First-principles data

phosphorus substituting for copper at the coincidence interface between Al-terminated θ-CuAl₂(001) and N-terminated WC-type TaN(0001), one impurity atom per 1.08 nm², near-coincidence match of 3:15 surface cells, in-plane rotation 15°, misfit accommodated by straining TaN 0.1% and -3.7% by PBEsol (remark: not checked against measurements; an idealized interface, with no sites tried inside the TaN) → minimum segregation energy over all sites, relative to a substitutional site in bulk CuAl₂ (negative if bound) -0.87 eV
Ge at an Al site of the [001] Σ5 (310) symmetric tilt grain boundary in θ-CuAl₂, Al substitutional site, 2.3 Å off the boundary plane, 1 solute/0.91 nm² by r²SCAN (remark: not checked against measurements) → solute segregation energy, referenced to a substitutional site in bulk CuAl₂ (negative values favour segregation) 0.07 eV
Ru on the Al site at the CSL interface between Al-terminated θ-CuAl₂(001) and O-terminated α-quartz SiO₂(0001), one impurity atom per 1.08 nm², near-coincidence match of 3:5 surface cells, in-plane rotation 15°, misfit accommodated by straining SiO₂ 3.5% and -0.4% by RPBE (remark: not checked against measurements; an idealized interface, with no sites tried inside the SiO2; the partner has distorted; a lower, rearranged form isn't counted; may depend strongly on the coverage; the solute relaxes over 1 Å off that site) → minimum segregation energy over all sites, relative to a substitutional site in bulk CuAl₂ (negative if bound) -0.83 eV
substitutional W on the Cu sublattice at the Al-terminated θ-CuAl₂(001)/TiN(001) coincidence interface, one impurity atom per 0.72 nm², near-coincidence match of 1:4 surface cells, in-plane rotation 0°, misfit accommodated by straining TiN 0.3% and 0.3% by PBEsol (remark: not checked against measurements; an idealized interface, with no sites tried inside the TiN) → minimum segregation energy over all sites, relative to a substitutional site in bulk CuAl₂ (negative if bound) -0.72 eV
Mn substituting for Cu at the coincidence interface of Al-terminated θ-CuAl2(001) with Ti(0001), Cu-site substitution 2.2 Å from the interfacial plane, one impurity atom per 1.08 nm², supercell of 3:15 surface unit cells, 15° in-plane rotation, 0.1% and -3.6% strain applied to Ti by r²SCAN (remark: not checked against measurements; an idealized interface, with no sites tried inside the Ti; the partner has distorted; the host has moments that may be an artifact; the interface was relaxed in a higher electronic state) → solute segregation energy, referenced to a substitutional site in bulk CuAl₂ (negative values favour segregation) 0.06 eV